Calculated properties

Within EAM (force field), Mo6 W1 (space group Fmmm) ((010) biaxial strain, ε = -3%) is found to have a strain energy of 45.31 meV atom⁻¹ and an average in-plane normal stress (+ tensile, − compressive) of -16.21 GPa. ordered Mg₀.₅Zn₀.₅SiO₃ (space group R3) ((101̄0) biaxial strain, ε = +1.5%) was studied in DFT-PBEsol, where its strain energy equals 4.421 meV atom⁻¹ and its average in-plane normal stress (+ tensile, − compressive) equals 5.489 GPa. orthorhombic perovskite CaRuO₃ (-0.8% [100] uniaxial strain) was studied in CHGNet 0.3.0 (machine-learned potential), where its strain energy equals 0.239 meV atom⁻¹ and its uniaxial tensile stress (negative in compression) equals -0.807 GPa. Within WC, spinel ZnIn₂O₄ (space group Fd3̄m) (+2.4% [001] uniaxial strain) is found to have a strain energy of 2.803 meV atom⁻¹ and a uniaxial tensile stress (negative in compression) of 3.036 GPa. Rh2NiCu (space group Cm) (+1.5% uniaxial strain along [100]) was studied in PET-OMat-S (machine-learned potential), where its strain energy equals 1.361 meV atom⁻¹ and its uniaxial tensile stress (negative in compression) equals 2.249 GPa. Within MACE-MPA-0 (machine-learned potential), tetragonal AgNbO₃ ((001) biaxial strain, ε = +1%) is found to have a strain energy of 2.294 meV atom⁻¹ and an average in-plane normal stress (+ tensile, − compressive) of 2.849 GPa. Within DFT-PBEsol, Al2 N1 P1 (space group P3m1) ((0001) biaxial strain, ε = +0.5%) is found to have a strain energy of 0.510 meV atom⁻¹ and an average in-plane normal stress (+ tensile, − compressive) of 1.141 GPa. Bi6 Se1 Te5 (space group P3m1) ((0001) biaxial strain, ε = -2%) was studied in GFN1-xTB (tight binding), where its strain energy equals 4.049 meV atom⁻¹ and its average in-plane normal stress (+ tensile, − compressive) equals -1.075 GPa. YSc5N6 (space group Pmmm) (-3% biaxial strain in the (001) plane, other dimensions held) was studied in DFT (r2SCAN), where its strain energy equals 37.93 meV atom⁻¹ and its average in-plane normal stress (+ tensile, − compressive) equals -17.53 GPa. ordered Rb₁.₅K₁.₅AuO (space group P4̄m2) (uniaxially strained by +2.4% along [110], zero transverse strain) was studied in SevenNet-l3i5 (machine-learned potential), where its strain energy equals 1.724 meV atom⁻¹ and its uniaxial tensile stress (negative in compression) equals 0.693 GPa. Within PET-MAD-S 1.6+D3(BJ) (machine-learned potential), La4LuSc3O12 (space group P-1) (+3% shear strain between [010] and [100]) is found to have a strain energy of 3.095 meV atom⁻¹ and a shear stress of 2.443 GPa. Within rigid-ion Morse (force field), NiO (space group R-3m) (-1.2% uniaxial strain along [0001]) is found to have a strain energy of 1.201 meV atom⁻¹ and a uniaxial tensile stress (negative in compression) of -3.461 GPa. Within SevenNet-l3i5 (machine-learned potential), GaAl5N6 (space group P31m) (+2% biaxial strain in the (11-20) plane, other dimensions held) is found to have a strain energy of 11.85 meV atom⁻¹ and an average in-plane normal stress (+ tensile, − compressive) of 8.465 GPa. hexagonal WSi2 (space group P6222) (+0.8% biaxial strain in the (0001) plane) was studied in DFT-PBE, where its strain energy equals 2.063 meV atom⁻¹ and its average in-plane normal stress (+ tensile, − compressive) equals 3.057 GPa. ordered Y₂Hf₀.₅Zr₀.₅O₅ (space group Amm2) ((100) biaxial strain, ε = +2.25%) was studied in SevenNet-0 (machine-learned potential), where its strain energy equals 13.00 meV atom⁻¹ and its average in-plane normal stress (+ tensile, − compressive) equals 5.670 GPa. C1 Mo2 N1 Ti2 (space group Imm2) ((100) biaxial strain, ε = -0.8%) was studied in PET-OMat-S (machine-learned potential), where its strain energy equals 2.127 meV atom⁻¹ and its average in-plane normal stress (+ tensile, − compressive) equals -3.330 GPa. Within EAM (force field), Fe1 Ni1 (space group P6̄m2) (-1.6% [11̄00] uniaxial strain) is found to have a strain energy of 0.867 meV atom⁻¹ and a uniaxial tensile stress (negative in compression) of -1.517 GPa. Within PW91, stannite-type Cu₂ZnGeTe₄ (+3% [001] uniaxial strain) is found to have a strain energy of 2.955 meV atom⁻¹ and a uniaxial tensile stress (negative in compression) of 1.222 GPa. K1 Mo1 S2 (space group P1̄) (+2% [100] uniaxial strain) was studied in DFT-PBEsol, where its strain energy equals 2.909 meV atom⁻¹ and its uniaxial tensile stress (negative in compression) equals 2.599 GPa. Within MACE-MPA-0 (machine-learned potential), ordered TlGaSe₀.₅Te₁.₅ (space group Fmm2) (-0.75% [100] uniaxial strain) is found to have a strain energy of 0.347 meV atom⁻¹ and a uniaxial tensile stress (negative in compression) of -0.455 GPa. ordered CdS₀.₅Te₀.₅ (space group P4̄m2) (+1.5% equibiaxial strain in (110), other strain components zero) was studied in PET-OMat-S (machine-learned potential), where its strain energy equals 3.741 meV atom⁻¹ and its average in-plane normal stress (+ tensile, − compressive) equals 1.246 GPa. ordered Cd₀.₄Zn₀.₆Se₀.₂Te₀.₈ (space group R3m) (-1.6% [11̄00] uniaxial strain) was studied in MACE-MPA-0 (machine-learned potential), where its strain energy equals 1.170 meV atom⁻¹ and its uniaxial tensile stress (negative in compression) equals -0.742 GPa. Ag1 F2 H1 Li2 (space group P3̄m1) ((0001) biaxial strain, ε = +1.5%) was studied in PET-MAD-S 1.6 (machine-learned potential), where its strain energy equals 1.685 meV atom⁻¹ and its average in-plane normal stress (+ tensile, − compressive) equals 1.736 GPa. Within PET-OMAD-S+D3(BJ) (machine-learned potential), Al3 As1 P1 Sb1 (space group P3m1) (+2% [112̄0] uniaxial strain) is found to have a strain energy of 2.339 meV atom⁻¹ and a uniaxial tensile stress (negative in compression) of 1.597 GPa.